Computed values

Within r2SCAN+rVV10, a ferroelectric o-phase (Pca21) Hf0.5Zr0.5O2 (111) layer between two grounded Ru (0001) contacts (6 cation planes thick, ordered alloy, hcp Ru strained to fit the film, abrupt single-domain model, polarization counted from cubic fluorite, with Si in place of all the outermost cations at its top interface, polarized away from the top interface, planes counted from the interface that the polarization points away from) (remark: not checked against measurements; the film became distorted at an interface) is found to have a density of states at the Fermi level in cation plane 1 of 0.0062 per eV per cation, a density of states at the Fermi level in cation plane 2 of 0.00077 per eV per cation, a density of states at the Fermi level in cation plane 3 of 4.5e-05 per eV per cation, a density of states at the Fermi level in cation plane 4 of 0.00031 per eV per cation, a density of states at the Fermi level in cation plane 5 of 0.0060 per eV per cation and a density of states at the Fermi level in cation plane 6 of 0.12 per eV per cation.
Within r2SCAN+rVV10, a shorted capacitor of polar (Pca21) Hf0.5Zr0.5O2 (001) between W(110) electrodes (6 cation planes thick, ordered alloy, bcc W strained to fit the film, abrupt single-domain model, polarization counted from cubic fluorite, planes counted from the interface that the polarization points away from) (remark: not checked against measurements) is found to have a density of states at the Fermi level in cation plane 1 of 0.097 per eV per cation, a density of states at the Fermi level in cation plane 2 of 0.0050 per eV per cation, a density of states at the Fermi level in cation plane 3 of 0.00032 per eV per cation, a density of states at the Fermi level in cation plane 4 of 0.00064 per eV per cation, a density of states at the Fermi level in cation plane 5 of 0.0085 per eV per cation and a density of states at the Fermi level in cation plane 6 of 0.22 per eV per cation.
Within r2SCAN+rVV10, a (001)-oriented SrRuO3/P4mm-BaTiO3/SrRuO3 heterostructure with RuO2-terminated electrodes under short-circuit boundary conditions (17 cation planes thick, ending in BaO, cubic perovskite SrRuO3 strained to fit the film, abrupt single-domain model, with Pb in place of all the outermost cations at its top interface, polarized away from the top interface, planes counted from the interface that the polarization points away from) (remark: not checked against measurements) is found to have a density of states at the Fermi level in cation plane 1 of 0.050 per eV per cation, a density of states at the Fermi level in cation plane 2 of 0.042 per eV per cation, a density of states at the Fermi level in cation plane 3 of 0.0014 per eV per cation, a density of states at the Fermi level in cation plane 4 of 0.0016 per eV per cation, a density of states at the Fermi level in cation plane 5 of 3.9e-05 per eV per cation and a density of states at the Fermi level in cation plane 6 of 9e-05 per eV per cation.
Within r2SCAN+rVV10, a short-circuited VN(110)/wurtzite AlN(0001)/VN(110) capacitor (single-domain slab with 8 cation planes, rock-salt-structured VN strained to match it, abrupt contacts, planes indexed in the direction of the polarization) (remark: not checked against measurements; the electrode is strained by up to 7.3%; an electrode reconstructed) is found to have a density of states at the Fermi level in cation plane 1 of 0.0051 per eV per cation, a density of states at the Fermi level in cation plane 2 of 0.00045 per eV per cation, a density of states at the Fermi level in cation plane 3 of 5.8e-05 per eV per cation, a density of states at the Fermi level in cation plane 4 of 7.3e-06 per eV per cation, a density of states at the Fermi level in cation plane 5 of 2e-05 per eV per cation and a density of states at the Fermi level in cation plane 6 of 0.00017 per eV per cation.
Within r2SCAN+rVV10, a shorted BaTiO3-based FeCAP (P4mm phase, (001) orientation) with Ir(001) electrodes (17 cation planes thick, ending in BaO, fcc Ir strained to fit the film, abrupt single-domain model, planes counted from the interface that the polarization points away from) (remark: not checked against measurements) is found to have a density of states at the Fermi level in cation plane 1 of 0.036 per eV per cation, a density of states at the Fermi level in cation plane 2 of 0.086 per eV per cation, a density of states at the Fermi level in cation plane 3 of 0.0010 per eV per cation, a density of states at the Fermi level in cation plane 4 of 0.036 per eV per cation, a density of states at the Fermi level in cation plane 5 of 0.00025 per eV per cation and a density of states at the Fermi level in cation plane 6 of 0.0022 per eV per cation.
Within r2SCAN+rVV10, a zero-bias junction of FE HfO2(001) (Pca2_1) with N-terminated ZrN(111) on both sides (8 cation planes across the film, misfit taken up by straining the rock-salt ZrN, abrupt single-domain approximation, P measured from cubic fluorite, planes indexed from the interface at the tail of P) (remark: not checked against measurements; the electrode is strained by up to 6.9%; an electrode reconstructed) is found to have a density of states at the Fermi level in cation plane 1 of 6.9e-05 per eV per cation, a density of states at the Fermi level in cation plane 2 of 4e-06 per eV per cation, a density of states at the Fermi level in cation plane 3 of 2.6e-07 per eV per cation, a density of states at the Fermi level in cation plane 4 of 2.2e-07 per eV per cation, a density of states at the Fermi level in cation plane 5 of 2.3e-06 per eV per cation and a density of states at the Fermi level in cation plane 6 of 2.8e-05 per eV per cation.
Within r2SCAN+rVV10, a zero-bias junction of FE Hf0.5Zr0.5O2(001) (Pca2_1) with Ti-terminated TiN(111) on both sides (8 cation planes thick, ordered alloy, rock-salt TiN strained to fit the film, abrupt single-domain model, polarization counted from cubic fluorite, polarized from bottom to top, with one O vacancy in the outermost layer at the bottom interface, one per 79 Å², neutral cell, planes counted from the interface that the polarization points away from) (remark: not checked against measurements; the film became distorted at an interface) is found to have a density of states at the Fermi level in cation plane 1 of 0.26 per eV per cation, a density of states at the Fermi level in cation plane 2 of 0.015 per eV per cation, a density of states at the Fermi level in cation plane 3 of 0.0021 per eV per cation, a density of states at the Fermi level in cation plane 4 of 0.00037 per eV per cation, a density of states at the Fermi level in cation plane 5 of 0.0013 per eV per cation and a density of states at the Fermi level in cation plane 6 of 0.016 per eV per cation.
Within r2SCAN+rVV10, a (001)-oriented SrRuO3/P4mm-PbZr0.5Ti0.5O3/SrRuO3 heterostructure with SrO-terminated electrodes under short-circuit boundary conditions (17 cation planes thick, ending in (Zr,Ti)O2, ordered alloy, cubic perovskite SrRuO3 strained to fit the film, abrupt single-domain model, planes counted from the interface that the polarization points away from) (remark: not checked against measurements) is found to have a density of states at the Fermi level in cation plane 1 of 0.014 per eV per cation, a density of states at the Fermi level in cation plane 2 of 0.0017 per eV per cation, a density of states at the Fermi level in cation plane 3 of 0.00021 per eV per cation, a density of states at the Fermi level in cation plane 4 of 4.5e-05 per eV per cation, a density of states at the Fermi level in cation plane 5 of 5.7e-06 per eV per cation and a density of states at the Fermi level in cation plane 6 of 2e-06 per eV per cation.
Within r2SCAN+rVV10, a shorted capacitor of wurtzite Al0.67Sc0.33N (0001) between Al(111) electrodes (8 cation planes thick, ordered alloy with zigzag chains of the rarer cation, fcc Al strained to fit the film, abrupt single-domain model, with 1 N added for each outermost cation at its top interface, polarized toward the top interface, planes counted from the interface that the polarization points away from) (remark: not checked against measurements; an electrode reconstructed) is found to have a density of states at the Fermi level in cation plane 1 of 0.021 per eV per cation, a density of states at the Fermi level in cation plane 2 of 0.0031 per eV per cation, a density of states at the Fermi level in cation plane 3 of 0.00045 per eV per cation, a density of states at the Fermi level in cation plane 4 of 0.00013 per eV per cation, a density of states at the Fermi level in cation plane 5 of 8.2e-05 per eV per cation and a density of states at the Fermi level in cation plane 6 of 0.00019 per eV per cation.
Within r2SCAN+rVV10, a slab of Pca2_1 Hf0.5Zr0.5O2(001) in contact on both sides with the Si face of short-circuited CoSi2(001) electrodes (8 cation planes thick, ordered alloy, fluorite-type CoSi2 strained to fit the film, abrupt single-domain model, polarization counted from cubic fluorite, planes counted from the interface that the polarization points away from) (remark: not checked against measurements; the electrode is strained by up to 5.1%) is found to have a density of states at the Fermi level in cation plane 1 of 0.052 per eV per cation, a density of states at the Fermi level in cation plane 2 of 0.0058 per eV per cation, a density of states at the Fermi level in cation plane 3 of 0.00021 per eV per cation, a density of states at the Fermi level in cation plane 4 of 1.5e-05 per eV per cation, a density of states at the Fermi level in cation plane 5 of 2.8e-05 per eV per cation and a density of states at the Fermi level in cation plane 6 of 0.00037 per eV per cation.
Within r2SCAN+rVV10, a ferroelectric o-phase (Pca21) Hf0.5Zr0.5O2 (001) layer between two grounded Mo (110) contacts (8 cation planes thick, ordered alloy, bcc Mo strained to fit the film, abrupt single-domain model, polarization counted from cubic fluorite, polarized from bottom to top, with one O vacancy between cation planes 2 and 3 from the bottom, on a site that is threefold in the bulk, one per 79 Å², neutral cell, planes counted from the interface that the polarization points away from) (remark: not checked against measurements) is found to have a density of states at the Fermi level in cation plane 1 of 0.14 per eV per cation, a density of states at the Fermi level in cation plane 2 of 0.012 per eV per cation, a density of states at the Fermi level in cation plane 3 of 0.00091 per eV per cation, a density of states at the Fermi level in cation plane 4 of 8.3e-05 per eV per cation, a density of states at the Fermi level in cation plane 5 of 6.4e-05 per eV per cation and a density of states at the Fermi level in cation plane 6 of 0.00070 per eV per cation.
ferroelectric orthorhombic (Pca2_1) Hf0.5Zr0.5O2(111) sandwiched between short-circuited Rh(111) electrodes (6 cation planes thick, ordered alloy, fcc Rh strained to fit the film, abrupt single-domain model, polarization counted from cubic fluorite, polarized from bottom to top, with one O vacancy just above cation plane 1 from the bottom (by its place in the cubic fluorite), on a site that is fourfold in the bulk, one per 45 Å², neutral cell, planes counted from the interface that the polarization points away from) was studied in r2SCAN+rVV10 (remark: not checked against measurements), where its density of states at the Fermi level in cation plane 1 equals 0.061 per eV per cation, its density of states at the Fermi level in cation plane 2 equals 0.0034 per eV per cation, its density of states at the Fermi level in cation plane 3 equals 0.00019 per eV per cation, its density of states at the Fermi level in cation plane 4 equals 0.00022 per eV per cation, its density of states at the Fermi level in cation plane 5 equals 0.0041 per eV per cation and its density of states at the Fermi level in cation plane 6 equals 0.078 per eV per cation.
a shorted BaTiO3-based FeCAP (P4mm phase, (001) orientation) with Pt(001) electrodes (13 cation planes thick, ending in BaO, fcc Pt strained to fit the film, abrupt single-domain model, planes counted from the interface that the polarization points away from) was studied in r2SCAN+rVV10 (remark: not checked against measurements), where its density of states at the Fermi level in cation plane 1 equals 0.013 per eV per cation, its density of states at the Fermi level in cation plane 2 equals 0.023 per eV per cation, its density of states at the Fermi level in cation plane 3 equals 0.00030 per eV per cation, its density of states at the Fermi level in cation plane 4 equals 0.0016 per eV per cation, its density of states at the Fermi level in cation plane 5 equals 1.1e-05 per eV per cation and its density of states at the Fermi level in cation plane 6 equals 0.00012 per eV per cation.
Within r2SCAN+rVV10, a shorted capacitor of wurtzite AlN (0001) between N-ended WN(0001) electrodes (8 cation planes thick, NiAs-type WN strained to fit the film, abrupt single-domain model, planes counted from the interface that the polarization points away from) (remark: not checked against measurements; an electrode reconstructed) is found to have a density of states at the Fermi level in cation plane 1 of 0.0047 per eV per cation, a density of states at the Fermi level in cation plane 2 of 0.0091 per eV per cation, a density of states at the Fermi level in cation plane 3 of 0.0011 per eV per cation, a density of states at the Fermi level in cation plane 4 of 0.00016 per eV per cation, a density of states at the Fermi level in cation plane 5 of 0.00018 per eV per cation and a density of states at the Fermi level in cation plane 6 of 0.00067 per eV per cation.
Within r2SCAN+rVV10, a shorted capacitor of polar (Pca21) ZrO2 (001) between V-ended VN(111) electrodes (8 cation planes thick, rock-salt VN strained to fit the film, abrupt single-domain model, polarization counted from cubic fluorite, planes counted from the interface that the polarization points away from) (remark: not checked against measurements; the electrode is strained by up to 5.0%) is found to have a density of states at the Fermi level in cation plane 1 of 0.087 per eV per cation, a density of states at the Fermi level in cation plane 2 of 0.0057 per eV per cation, a density of states at the Fermi level in cation plane 3 of 0.00053 per eV per cation, a density of states at the Fermi level in cation plane 4 of 4.2e-05 per eV per cation, a density of states at the Fermi level in cation plane 5 of 5.7e-05 per eV per cation and a density of states at the Fermi level in cation plane 6 of 0.00066 per eV per cation.
Within r2SCAN+rVV10, t-PbTiO3(001) (space group P4mm) between Ru-terminated RuAl(001) electrodes in short circuit (ferroelectric thickness 17 cation layers, TiO2 terminal planes, CsCl-structure RuAl contacts strained to match the film, ideally abrupt interfaces, one domain, first layer next to the electrode that P points away from) (remark: not checked against measurements; the electrode is strained by up to 8.0%) is found to have a density of states at the Fermi level in cation plane 1 of 0.15 per eV per cation, a density of states at the Fermi level in cation plane 2 of 0.0066 per eV per cation, a density of states at the Fermi level in cation plane 3 of 0.0032 per eV per cation, a density of states at the Fermi level in cation plane 4 of 0.00017 per eV per cation, a density of states at the Fermi level in cation plane 5 of 8.3e-05 per eV per cation and a density of states at the Fermi level in cation plane 6 of 5.2e-06 per eV per cation.
a ferroelectric o-phase (Pca21) ZrO2 (001) layer between two grounded Nb (110) contacts (8 cation planes thick, bcc Nb strained to fit the film, abrupt single-domain model, polarization counted from cubic fluorite, planes counted from the interface that the polarization points away from) was studied in r2SCAN+rVV10 (remark: not checked against measurements), where its density of states at the Fermi level in cation plane 1 equals 0.15 per eV per cation, its density of states at the Fermi level in cation plane 2 equals 0.011 per eV per cation, its density of states at the Fermi level in cation plane 3 equals 0.0010 per eV per cation, its density of states at the Fermi level in cation plane 4 equals 0.00016 per eV per cation, its density of states at the Fermi level in cation plane 5 equals 0.00032 per eV per cation and its density of states at the Fermi level in cation plane 6 equals 0.0037 per eV per cation.
a shorted KNbO3-based FeCAP (P4mm phase, (001) orientation) with Rh(001) electrodes (17 cation planes thick, ending in KO, fcc Rh strained to fit the film, abrupt single-domain model, planes counted from the interface that the polarization points away from) was studied in r2SCAN+rVV10 (remark: not checked against measurements), where its density of states at the Fermi level in cation plane 1 equals 0.048 per eV per cation, its density of states at the Fermi level in cation plane 2 equals 0.034 per eV per cation, its density of states at the Fermi level in cation plane 3 equals 0.00096 per eV per cation, its density of states at the Fermi level in cation plane 4 equals 0.0021 per eV per cation, its density of states at the Fermi level in cation plane 5 equals 3.1e-05 per eV per cation and its density of states at the Fermi level in cation plane 6 equals 0.00018 per eV per cation.
Within r2SCAN+rVV10, ferroelectric orthorhombic (Pca2_1) Hf0.5Zr0.5O2(001) sandwiched between short-circuited Ir(001) electrodes (film thickness 8 cation planes, ordered cation arrangement, misfit strain taken up by fcc Ir, sharp interfaces, no domain walls, P measured from cubic fluorite and directed away from the interface at plane 1) (remark: not checked against measurements; the electrode is strained by up to 7.4%; an electrode reconstructed) is found to have a density of states at the Fermi level in cation plane 1 of 0.052 per eV per cation, a density of states at the Fermi level in cation plane 2 of 0.0024 per eV per cation, a density of states at the Fermi level in cation plane 3 of 0.00014 per eV per cation, a density of states at the Fermi level in cation plane 4 of 1.4e-05 per eV per cation, a density of states at the Fermi level in cation plane 5 of 2.4e-05 per eV per cation and a density of states at the Fermi level in cation plane 6 of 0.00033 per eV per cation.
Within r2SCAN+rVV10, a shorted capacitor of monoclinic (P21/c) ZrO2 (001) between Si-ended CoSi2(001) electrodes (8 cation planes thick, clamped to the polar phase's lattice, twofold axis a along the polar phase's long axis, fluorite-type CoSi2 strained to fit the film, abrupt single-domain model, planes counted from an interface, mean of both sides) (remark: not checked against measurements) is found to have a density of states at the Fermi level in cation plane 1 of 0.086 per eV per cation, a density of states at the Fermi level in cation plane 2 of 0.0045 per eV per cation, a density of states at the Fermi level in cation plane 3 of 0.00029 per eV per cation and a density of states at the Fermi level in cation plane 4 of 1.8e-05 per eV per cation.
Within r2SCAN+rVV10, a zero-bias junction of FE Hf0.5Zr0.5O2(001) (Pca2_1) with C-terminated TiC(111) on both sides (8 cation planes thick, ordered alloy, rock-salt TiC strained to fit the film, single domain, polarization counted from cubic fluorite, planes counted from the interface that the polarization points away from) (remark: not checked against measurements; an electrode reconstructed; an interface reacted) is found to have a density of states at the Fermi level in cation plane 1 of 0.057 per eV per cation, a density of states at the Fermi level in cation plane 2 of 0.0025 per eV per cation, a density of states at the Fermi level in cation plane 3 of 0.00021 per eV per cation, a density of states at the Fermi level in cation plane 4 of 1.1e-05 per eV per cation, a density of states at the Fermi level in cation plane 5 of 3e-05 per eV per cation and a density of states at the Fermi level in cation plane 6 of 0.00039 per eV per cation.
Within r2SCAN+rVV10, a wurtzite AlN(0001) capacitor with short-circuited Ag(110) electrodes (thickness 8 cation planes, fcc-Ag strained in plane to the ferroelectric, atomically sharp interfaces, monodomain, plane index increasing along P) (remark: not checked against measurements; the electrode is strained by up to 7.0%; an electrode reconstructed) is found to have a density of states at the Fermi level in cation plane 1 of 0.0023 per eV per cation, a density of states at the Fermi level in cation plane 2 of 0.00098 per eV per cation, a density of states at the Fermi level in cation plane 3 of 9.5e-05 per eV per cation, a density of states at the Fermi level in cation plane 4 of 1.6e-05 per eV per cation, a density of states at the Fermi level in cation plane 5 of 5.4e-05 per eV per cation and a density of states at the Fermi level in cation plane 6 of 0.00024 per eV per cation.
a shorted capacitor of wurtzite Zn0.67Mg0.33O (0001) between Al(111) electrodes (8 cation planes thick, ordered alloy with zigzag chains of the rarer cation, fcc Al strained to fit the film, single domain, planes counted from the interface that the polarization points away from) was studied in r2SCAN+rVV10 (remark: not checked against measurements; an electrode reconstructed; an interface reacted), where its density of states at the Fermi level in cation plane 1 equals 0.17 per eV per cation, its density of states at the Fermi level in cation plane 2 equals 0.0085 per eV per cation, its density of states at the Fermi level in cation plane 3 equals 0.0016 per eV per cation, its density of states at the Fermi level in cation plane 4 equals 0.00096 per eV per cation, its density of states at the Fermi level in cation plane 5 equals 0.0012 per eV per cation and its density of states at the Fermi level in cation plane 6 equals 0.0044 per eV per cation.
a zero-bias junction of FE Hf0.5Zr0.5O2(001) (Pca2_1) with O-terminated IrO2(100) on both sides (8 cation planes thick, ordered alloy, rutile IrO2 strained to fit the film, abrupt single-domain model, polarization counted from cubic fluorite, planes counted from the interface that the polarization points away from) was studied in r2SCAN+rVV10 (remark: not checked against measurements; the film became distorted at an interface), where its density of states at the Fermi level in cation plane 1 equals 0.053 per eV per cation, its density of states at the Fermi level in cation plane 2 equals 0.0031 per eV per cation, its density of states at the Fermi level in cation plane 3 equals 0.00038 per eV per cation, its density of states at the Fermi level in cation plane 4 equals 2.6e-05 per eV per cation, its density of states at the Fermi level in cation plane 5 equals 1.6e-05 per eV per cation and its density of states at the Fermi level in cation plane 6 equals 0.00016 per eV per cation.